Computed values

When Nb2V2CN3 (space group Cm) (-3% uniaxial strain along [001]) is calculated with GGA-PBE, the largest Nb–ligand distance in the first coordination shell is 2.230 Å and the mean transverse normal strain is 0.893 %.
When InGaBAs3 (space group P3m1) is calculated with RPBE, the mean atomic volume is 23.5 A^3/atom.